C₁₄H₂₀N₂O₃ [C2, No. 5]; r2SCAN+rVV10; E(VB) − E(VB−1): 0.02 eV
K₂P₃Rb₂ [Cmcm, No. 63]; HSE06 hybrid DFT; calculated VBM–CBM gap: 0.7 eV